DFT results

## (111) Pb3 Yb1 surface [Pm-3m, cubic], 11.1 Å thick
r2SCAN meta-GGA results
mean NN distance: 3.323 angstrom
film thickness measured between the outermost atomic centers: 8.493 angstrom
shortest interatomic distance: 3.262 angstrom

## (110) Fe1 Mg1 Sc2 surface [P4/mmm, tetragonal], 8.8 Å thick
MS1 results
remark: doubtful: it includes the strain energy of another functional's geometry
γ_surf: 1.63 J/m^2

## Al5 Ga3 P8 [Amm2, orthorhombic], neutral hydrogen in an interstitial position, 32-atom simulation cell
r2SCAN meta-GGA results
largest displacement of a host atom: 0.959 angstrom

## Ba1 Ca1 Mn1 Te3 [Cmcm, orthorhombic]
HSE06 hybrid DFT results
remark: not the ground state
calculated max. energy gap near E_F: 1.645 eV
calculated HOMO-LUMO gap: 1.645 eV
maximum site-projected spin moment: 4.579 Bohr magnetons